hybrid DFT (HSE06) run on V_O with added N near the a-Hf0.5Zr0.5O2/a-SiO2 interface, z = 1.2 Å into amorphous Hf0.5Zr0.5O2, with z = 0 at interface 1 (remark: one site in one model; a nearby site is lower; a lower state of another sort isn't counted; a lower structure may be missing; the passivant doesn't stay bonded at the defect; includes a wider rearrangement of the stack; an unsure charge correction; not checked against measurements) finished: binding energy (positive if bound) relative to a free N atom (Fermi level at the VBM of amorphous Hf0.5Zr0.5O2) = 9.27 eV